DFT results

According to HSE06, Mn2IrGe (P4/mmm) has a lowest optical phonon at the zone centre (negative if imaginary) of 125.1 cm⁻¹. According to PBEsol, AgZn2InSe4 (I-42m) (-4.5% biaxial strain in the (001) plane, other dimensions held) has a lowest optical phonon at the zone centre (negative if imaginary) of 22.26 cm⁻¹. At the PET-OMAD-S (machine-learned potential) level, CaAg2La (Fm-3m) shows a bulk modulus of 48 GPa. According to HSE06, InGa5AlP7 (R3m) has a mean electron effective mass of 0.37 electron masses. According to PET-MAD-S 1.6+D3(BJ) (machine-learned potential), RbMg4Sb3 (P4/mmm) (external pressure of 4 GPa) has a volume of 27 Å³ per atom. According to HISS, NiAs-type scandium monotelluride (+1% [1-100] uniaxial strain) has a density of states within about 0.2 eV of the Fermi level of 0.443 states/eV per atom, an energy relative to the unstrained cell of 0.519 meV/atom and a uniaxial stress, positive in tension of 0.696 GPa. At the LDA level, Y2InSbO7 (Ama2) shows a hole mass (harmonic mean over directions) of 2.183 m_e. According to PET-OMat-S (machine-learned potential), InGa4As5 (Imm2) has a shear modulus (Hill average) of 33.33 GPa, a Young's modulus (Hill average) of 83.66 GPa, a Poisson's ratio (Hill average) of 0.255, a Vickers hardness (empirical estimate) of 5.032 GPa, a longitudinal speed of sound in a polycrystal of 4.451 km/s and a transverse speed of sound in a polycrystal of 2.551 km/s. At the PBEsol+DMFT level, HfZrNi4 (F-43m) shows a largest lasting moment of a d shell in the paramagnet of 0.050 μB, a largest instantaneous moment of a d shell of 1.050 μB and a mass enhancement of the quasiparticles of 1.195. At the PBEsol level, TaCu6Al (P4/mmm) shows a formation energy of 0.0 eV per atom. According to HSE06, KHSe (R3m) has a calculated band gap of 3.7 eV. According to B3PW91, AsF3 (Ama2) has a calculated smallest direct gap of 7.477 eV. According to PBEsol, Cr5Cu (P2/m) has a density of states within about 0.4 eV of the Fermi level of 0.972 states/eV per atom. At the r²SCAN level, MgGa2Se4 (P-42m) shows a formation energy of -0.9 eV per atom. At the SCAN level, InGaAlBSb4 (I-4) shows a volume of 27 Å³ per atom. According to r2SCAN+D3(BJ), PdS2Cl6 (P-1) (external pressure of 2 GPa) (remark: doubtful: it relaxed to a cell whose proportions differ from the given one's by over 8%) has a volume of 23 Å³ per atom. At the PBEsol level, Ga3AlAs2Bi2 (Cmm2) (remark: without LO-TO splitting) shows a highest zone-center phonon frequency of 318 cm⁻¹. At the HSE12 level, W6B3C (Amm2) shows a calculated band gap of 0.0 eV. According to PBEsol, Mg2AgInSe4 (I-42m) has a calculated band gap of 1.1 eV. According to PBEsol, manganese fluorotitanate (Fm-3m) (-2% [111] uniaxial strain) (remark: without LO-TO splitting) has a highest zone-center phonon frequency of 618 cm⁻¹. At the WC level, Lu2TeSeH2 (P-6m2) (m/n superlattice, m = 1, n = 1) shows a hole mass (harmonic mean over directions) of 0.168 m_e. According to r2SCAN+SOC, PtGeS (P2_13) has a formation energy of -0.7 eV per atom. According to r²SCAN, Cs2O8IBr (I-4m2) (under biaxial strain of +1.5% in the (001) plane) has a volume of 22 Å³ per atom. At the LDA level, Hf2NiSn3 (R-3m) shows a volume of 19 Å³ per atom.